With HSE, we obtain for Mg5SSe4 (Immm, orthorhombic) a formation energy of -1.43 eV per atom.